First-principles data

| compound | system | theory | remark | result |
|---|---|---|---|---|
| unsupported (100) nanosheet comprising 6 cationic layers of m-HfO2 (P21/c) | 1×2 cell, bare | one-shot HSE06 on r2SCAN+rVV10 orbitals and geometries | not checked against measurements | γ_surf (mean of both faces) 1.8 J m-2; relative energy ΔE referenced to monoclinic P21/c bulk 516.7 meV per cation |
| antipolar Pbca ZrO2 (100) slab in vacuum (7 cation layers) | indexed on a 10.1 × 5.3 × 5.1 Å cell, bare | one-shot HSE06 on r2SCAN+rVV10 orbitals and geometries | not checked against measurements | γ_surf (mean of both faces) 1.8 J m-2; relative energy ΔE referenced to monoclinic P21/c bulk 485.8 meV per cation; energy of the uncleaved crystal above the bulk monoclinic phase (space group P21/c) 54.5 meV per cation |
| a free-standing (011) film of 12 cation layers cut from polar orthorhombic (Pca21) Hf0.5Zr0.5O2 | polar axis c, Hf and Zr in alternate planes, with 1 × (OH⁻ added on the positive face and H⁺ added on the negative face) per 37 Å² cell | PBEsol on r2SCAN+rVV10 geometries | not checked against measurements | γ_surf (mean of both faces, relative to the crystal and free H2O at 0 K) 1.1 J m-2; formation energy relative to monoclinic P21/c bulk and gas-phase H2O at 0 K 267.9 meV per cation; energy of the uncleaved crystal above the bulk monoclinic phase (space group P21/c) 55.2 meV per cation |